DFT results

PBEsol predicts that the (11-20) surface of AuCuSn2 [P-6m2] (10.8 Å film) has a DOS near EF (about ±0.2 eV) of 0.410 states/eV per atom.